DFT results

[r2SCAN+rVV10] K4Ti2(O2)2F8·H2O in C2/c: crystal density = 2.73 g/cm3, energy above the convex hull of competing phases = 86 meV atom⁻¹, cohesive energy E_c = 4.57 eV per atom
[r2SCAN+rVV10, calibrated] Sr2Ir2Sn in Immm, element: Sn: IS (119Sn) = 1.69 mm/s
[r2SCAN meta-GGA] NaNb2O4(AsO4) in P2_1/c: atomic volume = 13.0 Å^3/atom
[r2SCAN meta-GGA] BaMg11Au in C2/m: E_form = -0.15 eV per atom
[r2SCAN+U+rVV10] ilmenite-type sodium manganese trichloride, (01-12) surface: surface energy σ = 0.31 J/m²
[HSEsol] rubidium niobate (RbNbO3) in P4mm: calculated E_gap = 3.10 eV
[r2SCAN meta-GGA] silver orthovanadate (Ag3VO4) in C2/c, (11-1) surface: ionization potential = 5.75 eV
[Boltzmann equation in r2SCAN+rVV10] Sb8Te9 in R-3m: relative coherence contribution to the lattice thermal conductivity at 300 K (BTE, r2SCAN) = 19.98 %, mode-averaged phonon linewidth normalized by frequency at 300 K in r2SCAN with van der Waals corrections = 3.0 %
[HSE06 hybrid DFT] Ba3MoN4 in Pbca: calculated E_gap = 2.81 eV
[r2SCAN, for the best-conducting or the mean polarisation] La5IrSe4 in I4/mmm (remark: above a zero of ε1 at 1.71 eV that is too damped to count): E_pl of the lowest plasmon mode (best-conducting or average polarization) = 11.49 eV
[r2SCAN meta-GGA] Li2SrSiTe4 in I-42m: crystal density = 4.39 g/cm3, energy above the convex hull of competing phases = -4 meV atom⁻¹, cohesive energy E_c = 3.34 eV per atom
[r2SCAN meta-GGA] Th2C2As in C2/m: E_form = -0.91 eV per atom
[r2SCAN meta-GGA] TiNbSbO6 in Cc: E_form = -2.63 eV per atom
[Boltzmann equation in r2SCAN] Mg4TeSe2S in Pmn21, temperature: 300: average κ_L at 300 K (BTE, r2SCAN) = 7.82 W m⁻¹ K⁻¹, smallest eigenvalue of the κ_L tensor at 300 K (r2SCAN-BTE) = 6.99 W m⁻¹ K⁻¹, highest-to-lowest directional ratio of lattice thermal conductivity κ_l at 300 K obtained by solving the BTE with r2SCAN force constants = 1.23, mean phonon Γ/ω at 300 K (r2SCAN BTE) = 0.90 %, relative coherence contribution to the lattice thermal conductivity at 300 K (BTE, r2SCAN) = 1.36 %
[r2SCAN+rVV10] Sr2As in R-3m: E_form = -1.04 eV per atom
[r2SCAN meta-GGA] CuPt-ordered In2SbAs: photon-energy span of the hyperbolic band = 0.00 eV, chroma C* = 4, CIE L* = 68.7, CIELAB red–green component = 3, b* component in CIE L*a*b* color space = 3, fraction of incident solar radiation absorbed by a flat surface = 62 %